Calculations on zinc(II) sulfide in Cm with LDA yield a computed widest gap in the density of states around EF of 1.859 eV and a computed HOMO-LUMO gap of 1.859 eV. When ZnS (phase not stated) is measured, the band gap is 3.7 eV (0 K).
With evGW0@r2SCAN, we obtain for BeCu2SnTe4 in I-4 a computed widest gap in the density of states around EF of 0.478 eV and a computed HOMO-LUMO gap of 0.478 eV.
Calculations on F_{O} (next to 1 P) in Y2VPO8 in I-4m2 (on 1 of 24 sublattice sites) with HSE06 yield a computed widest gap in the density of states around EF of 2.617 eV, a computed HOMO-LUMO gap of 1.977 eV, a total magnetization of the cell of 1 Bohr magnetons and a highest spin magnetic moment among all atomic sites of 0.772 Bohr magnetons.
Calculations on neutral V_{F} in TlNiGaF6 in P312 (27-site supercell) with r2SCAN+rVV10 yield a computed widest gap in the density of states around EF of 1.659 eV and a computed HOMO-LUMO gap of 1.659 eV.
With TM, we obtain for Br substituting for I in a sheet of CaI2 (1 in 24) a computed widest gap in the density of states around EF of 4.107 eV and a computed HOMO-LUMO gap of 4.107 eV.
Calculations on BaSr2S3 in Immm with EV93 yield a computed widest gap in the density of states around EF of 2.936 eV and a computed HOMO-LUMO gap of 2.936 eV.
With BLYP, we obtain for In2Al2PAs3 in P-4m2 a computed widest gap in the density of states around EF of 0.950 eV and a computed HOMO-LUMO gap of 0.950 eV.
Calculations on Co_{Ag} in AgNCO in R-3 (doped with 16.7% cobalt) with HSE06 yield a computed widest gap in the density of states around EF of 2.741 eV, a computed HOMO-LUMO gap of 2.741 eV, a total magnetization of the cell of 2 Bohr magnetons and a highest spin magnetic moment among all atomic sites of 1.923 Bohr magnetons.